{"compound": "ZnCoRhO4", "space_group": "Imma, #74", "system": "temperature: 300", "method": "Boltzmann equation in PET-MAD, on a structure that the potential relaxed and DFT didn't", "MLIP-BTE ⟨κ_lat⟩ at room temperature [W/m·K]": 43.59, "κL along the highest-κL direction (BTE, MLIP, 300 K) [W/m·K]": 45.92, "lowest directional lattice thermal conductivity at room temperature from the Boltzmann transport equation with a machine-learning interatomic potential [W/m·K]": 41.95, "κL anisotropy (max/min) at room temperature from the phonon BTE with an ML potential": 1.09, "MLIP-BTE average κ_lat at room temperature with no isotope scattering [W/m·K]": 44.93, "mean relative phonon linewidth at room temperature (BTE, machine-learning potential) [%]": 0.4}
{"compound": "AgTe2", "space_group": "Pa-3, #205", "method": "linear response in PBEsol", "electron-phonon coupling constant λ": 0.93}
{"compound": "Nb2CuC MAX phase", "method": "DFT-r2SCAN", "magnetic moment [μB/atom]": 0.00}
{"compound": "hP12-WB2", "space_group": "P63/mmc, #194", "method": "DFT-r2SCAN", "total solar absorptance of a smooth, flat surface [%]": 39, "plasmonic quality factor −ε1/ε2 at 450 nm": 0.00, "reflectance at 450 nm [%]": 43, "reflectivity difference ΔR between polarisations at λ = 450 nm [points]": 11}
{"compound": "NbOBrCl", "space_group": "C2", "method": "r2SCAN+rVV10", "theoretical density [g/cm³]": 4.27, "cohesion energy [eV per atom]": 5.05}
{"compound": "Sr2NH", "space_group": "R-3m, #166", "method": "DFT-HSE06", "calculated direct gap Eg^dir [eV]": 2.77, "theoretical density [g/cm³]": 3.99, "energy above the convex hull of competing phases [meV per atom]": -22}
{"compound": "Sc4Zr4Pt7Cu", "space_group": "P-43m, #215", "method": "DFT-r2SCAN", "theoretical density [g/cm³]": 11.31, "energy above the convex hull of competing phases [meV per atom]": 111, "cohesion energy [eV per atom]": 6.19, "total DOS at the Fermi energy [per eV per atom]": 0.74}
{"compound": "LaCuAsI", "space_group": "P-3m1, #164", "method": "DFT-r2SCAN", "magnetic moment [μB/atom]": 0.00}
{"compound": "Na2ZrCl6", "space_group": "P21/c", "method": "r2SCAN+rVV10", "V/N [Å^3/atom]": 24.4}
{"compound": "Na2BaSbH", "space_group": "P4/mbm, #127", "method": "r2SCAN+rVV10", "magnetic moment [μB/atom]": 0.00}
{"compound": "LiBi3S5", "space_group": "C2/m", "method": "r2SCAN+rVV10", "calculated direct gap Eg^dir [eV]": 1.47}
{"compound": "IrBe3", "space_group": "C2/m, #12", "method": "DFT-r2SCAN", "formation energy [eV per atom]": -0.54}
{"compound": "NaAuTe", "space_group": "Cmcm", "method": "DFT-HSE06", "ion-clamped dielectric constant": 5.72, "lowest optical phonon frequency at Γ [1/cm]": -18, "maximum phonon frequency ω_max at Γ (with NAC) [1/cm]": 197}
{"compound": "AgGaTeSe", "space_group": "Pna21, #33", "method": "a fit to the RPA's screening (on r2SCAN's bands)", "inverse screening radius [Å⁻¹]": 1.19}
{"compound": "ThGeTe4", "space_group": "Cmc21, #36", "method": "rev-vdW-DF2", "V/N [Å^3/atom]": 33.2}
{"compound": "Cs2Ca2Zn2Te7", "space_group": "C2/m, #12", "method": "r2SCAN+rVV10", "calculated direct gap Eg^dir [eV]": 1.06}